Calculated properties

Task: estimate the r²SCAN result for orthorhombic S (Cmcm, no. 63) (1.5 GPa) (remark: doubtful).
Answer: hole effective mass mh* harmonically averaged over directions 0.710 m_e

Task: estimate the r2SCAN+rVV10 result for BaNb6O16 (Amm2) (remark: doubtful).
Answer: hole effective mass mh* harmonically averaged over directions 2.276 m_e

Q: What does AK13 give for monoclinic WZnSe4 (Cc, no. 9)?
A: The hole effective mass mh* harmonically averaged over directions is 0.752 m_e.

Task: estimate the r²SCAN result for trigonal SnHf3S5Se3 (P3m1, no. 156).
Answer: hole effective mass mh* harmonically averaged over directions 0.586 m_e

Q: What does MS2 give for trigonal Ga3Se2S (P3m1, no. 156) (ε_biax = +0.75% in the (0001) plane) (remark: doubtful: the cell may not be fully relaxed)?
A: The hole effective mass mh* harmonically averaged over directions is 0.388 m_e.

Q: What does r²SCAN give for monoclinic ordered Ge0.6Sn0.4S0.6Te0.4 (Cm, no. 8) (remark: doubtful)?
A: The hole effective mass mh* harmonically averaged over directions is 0.099 m_e.

Task: estimate the optB88-vdW result for rhombohedral GaTlF6 (R-3, no. 148) (ε_biax = +3% in the (0001) plane) (remark: doubtful).
Answer: hole effective mass mh* harmonically averaged over directions 3.464 m_e

Task: estimate the GGA-PBEsol result for tetragonal MgLa2BaS5 (I4/mcm, no. 140) (under uniaxial strain of -1% in the [110] direction).
Answer: hole effective mass mh* harmonically averaged over directions 0.687 m_e, strain energy 0.699 meV atom⁻¹ and applied uniaxial stress (σ > 0 for tension) -0.896 GPa

Task: estimate the GGA-PBEsol result for rhombohedral SnIn2PbO6 (R-3, no. 148) (remark: doubtful).
Answer: hole effective mass mh* harmonically averaged over directions 1.377 m_e

Q: What does r²SCAN give for monoclinic SnPbSr4S6 (C2/m, no. 12) (remark: doubtful)?
A: The hole effective mass mh* harmonically averaged over directions is 0.448 m_e.

Task: estimate the r²SCAN result for hexagonal Al4SiC4 (P63mc, no. 186) (-3% biaxial strain parallel to (0001), zero out-of-plane strain).
Answer: hole effective mass mh* harmonically averaged over directions 1.046 m_e, strain energy 34.49 meV atom⁻¹ and mean in-plane stress (negative in compression) -17.59 GPa

Task: estimate the MGGAC result for C4S6 (P21/c).
Answer: hole effective mass mh* harmonically averaged over directions 2.043 m_e

Q: What does r²SCAN give for cubic SiC2N4 (Pn-3m, no. 224) (ε_biax = +2% in the (001) plane) (remark: doubtful)?
A: The hole effective mass mh* harmonically averaged over directions is 0.877 m_e.

Task: estimate the r2SCAN+D4 result for orthorhombic ordered In0.4Ga0.6P (Imm2, no. 44).
Answer: hole effective mass mh* harmonically averaged over directions 0.249 m_e

Q: What does N12 give for monoclinic TlKO (C2/m, no. 12) (uniaxially strained by +1.6% along [100], zero transverse strain)?
A: The hole effective mass mh* harmonically averaged over directions is 1.758 m_e.

Task: estimate the r²SCAN result for monoclinic Zr2AuAg3K4S8 (C2, no. 5) (uniaxially strained by +1.6% along [001], zero transverse strain) (remark: doubtful).
Answer: hole effective mass mh* harmonically averaged over directions 0.781 m_e

Q: What does r²SCAN give for AgZnSbO4 (I-4) (remark: doubtful)?
A: The hole effective mass mh* harmonically averaged over directions is 2.577 m_e.

Q: What does MS0 give for monoclinic Nb2Ca2O7 (C2/m, no. 12) (remark: doubtful)?
A: The hole effective mass mh* harmonically averaged over directions is 1.972 m_e.

Q: What does GGA-PBEsol give for Au2AlBSe4 (I-4) (on the lattice of Ag2AlBSe4) (remark: doubtful: the gap is so narrow that the bands may be inverted)?
A: The hole effective mass mh* harmonically averaged over directions is 0.617 m_e.

Q: What does r²SCAN give for SiS2 (I-42d) (at 6 GPa)?
A: The hole effective mass mh* harmonically averaged over directions is 1.004 m_e.

Task: estimate the LDA result for monoclinic Si2H7NS (Cc, no. 9) (+1.5% biaxial strain parallel to (001), zero out-of-plane strain) (remark: doubtful).
Answer: hole effective mass mh* harmonically averaged over directions 1.792 m_e

Q: What does r²SCAN give for monoclinic ordered Zr0.5Ti1.5Ni2InSb (C2, no. 5)?
A: The hole effective mass mh* harmonically averaged over directions is 0.854 m_e.

Q: What does GGA-PBEsol give for a 2D form of Ge2Bi2Se5?
A: The hole effective mass mh* harmonically averaged over directions is 0.734 m_e.

Task: estimate the HSE result for orthorhombic AlKO2 (Pbca, no. 61) (ε_biax = -1.6% in the (001) plane) (remark: doubtful).
Answer: hole effective mass mh* harmonically averaged over directions 3.307 m_e

Q: What does GGA-PBEsol give for Sc2Al3BN6 (R3) (+3% biaxial strain in the (0001) plane, other dimensions held) (remark: doubtful)?
A: The hole effective mass mh* harmonically averaged over directions is 1.907 m_e.

Q: What does AK13 give for tetragonal Cd5OTe4 (I-4m2, no. 119) (2 GPa)?
A: The hole effective mass mh* harmonically averaged over directions is 0.995 m_e.

Q: What does HSE06+D3 give for monoclinic ordered Al0.25Ga0.75SBr (Cm, no. 8) (remark: doubtful)?
A: The hole effective mass mh* harmonically averaged over directions is 1.240 m_e.

Task: estimate the r²SCAN result for Ca3MgMo4O16 (C2) (+4.5% shear strain between [001] and [010]) (remark: doubtful).
Answer: hole effective mass mh* harmonically averaged over directions 4.918 m_e

Task: estimate the rev-vdW-DF2 result for monoclinic Bi2PbTe2Se2 (P2/m, no. 10) (uniaxially strained by +3% along [100], zero transverse strain) (remark: doubtful).
Answer: hole effective mass mh* harmonically averaged over directions 0.187 m_e

Task: estimate the mTASK result for Cs4Ag2AsSb (Amm2).
Answer: hole effective mass mh* harmonically averaged over directions 1.859 m_e

Q: What does r²SCAN give for tetragonal AlKTe2 (P42/m, no. 84)?
A: The hole effective mass mh* harmonically averaged over directions is 0.929 m_e.

Q: What does vdW-DF3-opt2 give for 2H-MoTe2 (P63/mmc)?
A: The hole effective mass mh* harmonically averaged over directions is 1.355 m_e.